First-principles data

With optB88-vdW, we obtain for a neutral Ni-on-Ir antisite in HfIrRhNi (Pmmm) (32-atom cell, from the pure elements) (remark: doubtful: it includes the strain energy of another functional's geometry) a formation enthalpy of 0.26 eV.

Calculations on a neutral Ga-on-Sn antisite (4-fold site) in Sr2Cu4GaSn3 (P-4m2) (30-atom cell, from the pure elements) with PBEsol (remark: doubtful) yield a formation enthalpy of 0.13 eV.

Calculations on a neutral vacant Ge site (Va_Ge) (site 1 of 6) in Ge₆SiC (R3m, #160) (supercell size: 32 atoms, reference: pure elements) with HSE06 (remark: doubtful: it includes the strain energy of another functional's geometry) yield a formation enthalpy of 2.63 eV.

Calculations on a neutral H interstitial defect (Hᵢ) in In₉Sc₂Ca (P4/mmm, #123) (supercell size: 24 atoms, reference: pure elements) with PET-OMat-S (machine-learned potential) yield a formation enthalpy of 0.36 eV.

With mBEEF, we obtain for a neutral vacant Ga site (Va_Ga) (site 4 of 6) in Ga₆P₃AsSb₂ (P3m1, #156) (supercell size: 36 atoms, reference: pure elements) (remark: doubtful: it includes the strain energy of another functional's geometry) a formation enthalpy of 4.07 eV.

Calculations on a neutral Al vacancy (site 1 of 2) in ScInAl2N4 (Pmm2) (32-atom cell, from the pure elements) with PET-OMAD-S (machine-learned potential) yield a formation enthalpy of 7.66 eV.

With HSE06, we obtain for a neutral vacant Ca site (Va_Ca) in Pt₃CaB (Pm, #6) (supercell size: 30 atoms, reference: pure elements) (remark: doubtful: it includes the strain energy of another functional's geometry) a formation enthalpy of 3.30 eV.

Calculations on neutral antisite Ge on the Pb sublattice (Ge_Pb) in PbSr₂Ge₂ (Cmmm, #65) (supercell size: 30 atoms, reference: pure elements) with r2SCAN yield a formation enthalpy of 0.66 eV.

Calculations on a neutral vacant W site (Va_W) in Ni₂W (Immm, #71) (supercell size: 27 atoms, chemical potential limit: Ni-rich) with HSE06 (remark: doubtful: it includes the strain energy of another functional's geometry) yield a formation enthalpy of 2.75 eV.

With SevenNet-l3i5 (machine-learned potential), we obtain for a neutral Mg-on-Cd antisite (site 1 of 5) in Mg2Cd5STe6 (Cm) (28-atom cell, from the pure elements) a formation enthalpy of -1.05 eV.

Calculations on a neutral vacant In site (Va_In) (next to 4 P) in Ga₆In₂P₇As (Cm, #8) (supercell size: 32 atoms, reference: pure elements) with PBEsol (remark: doubtful) yield a formation enthalpy of 3.65 eV.

Calculations on a neutral La-on-Al antisite (5-fold site) in La2Pt4Al3Si (P-4m2) (30-atom cell, from the pure elements) with HSE06 (remark: doubtful: it includes the strain energy of another functional's geometry) yield a formation enthalpy of 1.82 eV.

With SOGGA, we obtain for a neutral vacant As site (Va_As) (site 3 of 4) in GaIn₇P₂As₆ (Pmm2, #25) (supercell size: 32 atoms, reference: pure elements) (remark: doubtful: it includes the strain energy of another functional's geometry) a formation enthalpy of 2.47 eV.

Calculations on a neutral vacant Se site (Va_Se) (next to 3 Sn) in Sn₃TaS₄Se₄ (P2/m, #10) (supercell size: 24 atoms, reference: pure elements) with MACE-MPA-0 (machine-learned potential) (remark: doubtful: it includes the strain energy of another functional's geometry) yield a formation enthalpy of 1.34 eV.

With BEEF-vdW, we obtain for neutral antisite Al on the Ta sublattice (Al_Ta) (site 3 of 3) in Al₂CrTa₃C₂ (P3m1, #156) (supercell size: 32 atoms, reference: pure elements) (remark: doubtful: it includes the strain energy of another functional's geometry) a formation enthalpy of 1.53 eV.

Calculations on neutral antisite Se on the S sublattice (Se_S) (site 1 of 9) in a sheet of Mo₃W₂S₉Se (supercell size: 30 atoms, reference: pure elements) with optPBE-vdW (remark: doubtful: it includes the strain energy of another functional's geometry) yield a formation enthalpy of 0.62 eV.